DFT results

PBEsol gives InGe2 (C2/m, #12) a lattice parameter a of 4.679 angstrom, a cell length b of 4.691 angstrom, a lattice constant c of 6.136 angstrom, a volumetric mass density of 6.952 g/cm³, a mean nearest-neighbour (NN) spacing of 2.898 angstrom and a mean separation ⟨d⟩ between germanium and its 13 closest neighbors of 3.118 angstrom.
r2SCAN+D3(BJ) gives Ag2BrCl3 (Pm) a lattice parameter a of 6.661 angstrom, a cell length b of 3.607 angstrom, a lattice constant c of 6.787 angstrom, a volumetric mass density of 4.500 g/cm³, a mean nearest-neighbour (NN) spacing of 2.488 angstrom and a mean separation ⟨d⟩ between chlorine and its 2 closest neighbors of 2.472 angstrom.